{"compound": "Sr2PdWO6", "space_group": "Fm-3m", "method": "DFT (r2SCAN)", "density of states within about 0.2 eV of the Fermi level [states/eV per atom]": 0.304}
{"compound": "MnRh2Lu", "space_group": "Fm-3m", "method": "DFT (PBE)", "density of states within about 0.2 eV of the Fermi level [states/eV per atom]": 0.453, "mean Fermi velocity [10⁵ m/s]": 3.103, "spin polarisation near the Fermi level [%]": 45.25, "largest spin moment on one atom [μB]": 3.717}
{"compound": "MoGeSi", "space_group": "Cmcm", "system": "+3.38% shear strain between [100] and [010]", "method": "DFT (PBEsol)", "density of states within about 0.2 eV of the Fermi level [states/eV per atom]": 0.130, "energy relative to the unstrained cell [meV/atom]": 8.849, "shear stress [GPa]": 5.931}
{"compound": "hcp Sc", "space_group": "P63/mmc", "method": "DFT (r2SCAN)", "density of states within about 0.2 eV of the Fermi level [states/eV per atom]": 1.931, "mean Fermi velocity [10⁵ m/s]": 2.363}
{"compound": "PtSeTe", "space_group": "P3m1", "method": "SCAN", "density of states within about 0.2 eV of the Fermi level [states/eV per atom]": 0.279}
{"compound": "CaV2As2", "space_group": "P-3m1", "system": "biaxially strained by +0.75% in the (0001) plane", "method": "DFT (LDA)", "density of states within about 0.2 eV of the Fermi level [states/eV per atom]": 0.465, "energy relative to the unstrained cell [meV/atom]": 1.384, "mean in-plane stress, positive in tension [GPa]": 1.530}
{"compound": "RbSn2PCl6", "space_group": "P4/mmm", "method": "DFT (LDA)", "density of states within about 0.2 eV of the Fermi level [states/eV per atom]": 1.408}
{"compound": "Ta2Mo3CN4", "space_group": "P3m1", "method": "DFT (PBE)", "density of states within about 0.2 eV of the Fermi level [states/eV per atom]": 0.435}
{"compound": "ordered Zr0.5Hf0.5N", "space_group": "Pmmn", "system": "same cell size and shape as ZrTiN2", "method": "DFT (PBE)", "density of states within about 0.2 eV of the Fermi level [states/eV per atom]": 0.288}
{"compound": "D03-ordered triiron aluminide", "experiment": "ordered moment 2.14 μB (ordered bcc, for Fe, Fe site with eight Fe neighbours)", "method": "DFT (PBE)", "density of states within about 0.2 eV of the Fermi level [states/eV per atom]": 0.889, "mean Fermi velocity [10⁵ m/s]": 2.598, "spin polarisation near the Fermi level [%]": -51.70, "largest spin moment on one atom [μB]": 2.453}
{"compound": "WTi2", "space_group": "I4/mmm", "method": "DFT (PBE)", "density of states within about 0.2 eV of the Fermi level [states/eV per atom]": 1.757, "mean Fermi velocity [10⁵ m/s]": 2.631}
{"compound": "SnSb2Se2Te2", "space_group": "R-3m", "system": "+1.6% biaxial strain parallel to (0001), zero out-of-plane strain", "method": "DFT (r2SCAN)", "density of states within about 0.2 eV of the Fermi level [states/eV per atom]": 0.323, "energy relative to the unstrained cell [meV/atom]": 5.237, "mean in-plane stress, positive in tension [GPa]": 1.781}
{"compound": "MnCoNi6", "space_group": "P4/mmm", "method": "DFT (PBEsol)", "density of states within about 0.2 eV of the Fermi level [states/eV per atom]": 1.182, "spin polarisation near the Fermi level [%]": -60.88, "largest spin moment on one atom [μB]": 3.220}
{"compound": "CuGe2SnO5", "space_group": "P3m1", "method": "r²SCAN+rVV10", "density of states within about 0.2 eV of the Fermi level [states/eV per atom]": 0.215}
{"compound": "Sr2MgReO6", "space_group": "Fm-3m", "system": "at 5 GPa", "method": "DFT (PBE)", "density of states within about 0.2 eV of the Fermi level [states/eV per atom]": 0.366, "spin polarisation near the Fermi level [%]": 68.79}
{"compound": "SrRuO3", "space_group": "Imma", "system": "-1.5% biaxial strain in the (001) plane", "experiment": "unstrained SrRuO3 (perovskite, Pnma): ordered moment 1.4 μB (for Ru, neutron diffraction)", "method": "DFT (PBEsol)", "density of states within about 0.2 eV of the Fermi level [states/eV per atom]": 0.496, "spin polarisation near the Fermi level [%]": -18.72, "largest spin moment on one atom [μB]": 0.931, "energy relative to the unstrained cell [meV/atom]": 5.192, "mean in-plane stress, positive in tension [GPa]": -4.427}